According to DFT (r2SCAN), Cd₄MgSe₄Te (space group Imm2, no. 44) has an atomic volume of 30 Å³/atom.

According to PET-OMat-S (machine-learned potential), Zr2PdAu (space group Fm-3m) has an atomic volume of 20 Å³/atom.